DFT results

TiN(001)/amorphous SiO2/TiN(001) with an excess of 1.7 O atoms nm⁻², La on Si's site (2.9 Å into the amorphous SiO2 from the electrode's outer plane; nearest its centre are La at 0.0 Å, O at 2.2 Å and O at 2.3 Å) in a stack; PBEsol on r2SCAN geometries (remark: atoms' shifts narrowly missed their lab check; one small model of the interface; atoms move off their sites); defect-induced initial-state ΔEB(Si 2p) for one atom at a distance of 3.4 Å from the defect center -0.44 eV; defect-induced initial-state ΔEB(Ti 2p) for one atom at a distance of 3.4 Å from the defect center -0.33 eV; defect-induced initial-state ΔEB(Ti 2p) for one atom at a distance of 3.5 Å from the defect center 0.26 eV; defect-induced Si 2p core-level binding energy shift (initial-state approximation, single atom at 3.6 Å from the defect centre, lower-valued of 2 groups there) 0.26 eV; defect-induced initial-state Si 2p binding-energy shift for one atom 3.6 Å from the defect center (higher-valued of 2 site types at that distance) 0.47 eV; defect-induced initial-state ΔEB(O 1s) for one atom at a distance of 3.6 Å from the defect center 0.00 eV
gaseous Te(NH2)(NEt2), name: amido(diethylamido)tellurium; r2SCAN-D4//ωB97X-D3(BJ) (remark: not checked against measurements; the ion is at best metastable); AIE 6.77 eV
H/Si(110) (1 ML, one H on each top Si), N atom (in N2, which has no bond to the surface; bonded to N; one of 2 alike) of reacted N2O (split into N2 (with no bond to the surface) and O (on Si)), at a coverage of 0.80/nm²; r2SCAN ΔSCF on r2SCAN+rVV10 geometries (remark: other products may be lower; less sure, as electrons probably drifted into a level that the hole pulls down; a charge-transfer final state, so the main line may lie higher); N 1s core-level binding energy (CLBE, from the surface's pre-adsorption vacuum level, aligned to one measured peak) 406.02 eV
amorphous SiOₓ with x = 1.5 (modelled as Si44O66), reaction Si-O + HCl → Si-Cl + H-O of one molecule with one Si-O bond, at one 1.63 Å bond picked as typical, with the attacked Si bonded to 3 O and 1 Si, and the leaving O to 2 Si at an angle of 146° to the bond; rev-vdW-DF2 on r2SCAN+rVV10 geometries (remark: not checked against measurements; the glass is a bond-switching model); energy of the unreacted molecule adjacent to the bond vs. the isolated molecule and guest-free glass 0.27 eV